Calculated properties

- interstitial H at the Σ3 (112)[1-10] symmetric tilt grain boundary in L12 Al3Sc, most energetically favourable interstice, solute density of one atom per 1.64 nm²: r2SCAN (remark: not checked against measurements) segregation energy referenced to an interstitial site in bulk Al$_3$Sc (negative values favor segregation) -0.74 eV
- interstitial N at the coincidence interface of Al3Sc(111) with N-terminated TiN(111), one solute atom per 0.87 nm², matched at 1:4 surface cells, rotated by 0°, TiN strained by -3.4% and -3.4%: r2SCAN (remark: not checked against measurements; an idealized interface, with no sites tried inside the TiN) most negative segregation energy from an interstitial site in bulk Al$_3$Sc (negative if segregation is favoured) -0.22 eV